DFT results

With HISS, we obtain for La4PdPS2 (space group No. 10) a volume of 26.7 Å³ per atom. With PET-MAD-S 1.6 (machine-learned potential), we obtain for Li3ScBi2 (space group C2/m) a volume of 21.0 Å³ per atom. With SCAN+rVV10, we obtain for Sc6Ga2O (space group No. 225) a volume of 18.4 Å³ per atom. Calculations on TiW2Re4 (space group I4mm) with MACE-MPA-0 (machine-learned potential) yield a volume of 15.3 Å³ per atom. Calculations on Zr3MnIn6 (space group No. 6) with GGA-PBEsol yield a volume of 20.8 Å³ per atom. With optPBE-vdW, we obtain for Y3RhAgPdGa3 (space group P-6) a volume of 20.3 Å³ per atom. With BEEF-vdW, we obtain for Hf3Pb (space group Pm-3m) a volume of 22.5 Å³ per atom. Calculations on Hf2ZrC2N (space group No. 156) with GGA-PBEsol yield a volume of 12.1 Å³ per atom. Calculations on SrIrCoSi2 (space group No. 119) with SevenNet-0 (machine-learned potential) yield a volume of 17.6 Å³ per atom. Calculations on Rh3Cu (space group No. 139) with PET-OMat-S (machine-learned potential) yield a volume of 13.6 Å³ per atom. With r2SCAN+rVV10, we obtain for Zr5TiZn4 (space group P4/mmm) a volume of 18.6 Å³ per atom. Calculations on Sc8C2TeSeS2 (space group C2/m) with GGA-PBEsol yield a volume of 20.2 Å³ per atom. Calculations on Sc4Au2HgAl (space group No. 12) with GGA-PBEsol yield a volume of 19.5 Å³ per atom. With r2SCAN+rVV10, we obtain for Ni3Au2CuSn6 (space group No. 162) a volume of 18.7 Å³ per atom. With r²SCAN, we obtain for CuPb2 (space group Fm-3m) a volume of 25.1 Å³ per atom. Calculations on Ta3S4 (space group P63/m) with PET-OMat-S (machine-learned potential) yield a volume of 19.4 Å³ per atom.